Compound, Space group, Case, Theory, Result
TiReC2, "P63/mmc, hexagonal", -, DFT (r2SCAN), E_form -0.32 eV/atom
Li3Pd4Be16Si, "P-43m, cubic", -, DFT (r2SCAN), mass per unit volume 4.52 g/cm3; decomposition energy (negative if stable) 36 meV/atom; cohesive energy E_c 3.92 eV/atom; DOS(E_F) 0.15 per eV per atom
CaNiO2, "R-3m, rhombohedral", -, "r²SCAN, Reuss's bound at 300 K", "B_R (300 K, r2SCAN) 147.9 GPa"
SiC (silicon carbide), "P42/mnm, tetragonal", carriers: electrons, "PBEsol, with the gap widened to HSE06's", electronic dielectric constant with a scissor shift to the HSE06 band gap 6.2; static dielectric constant with the band gap corrected to the HSE06 value 9.7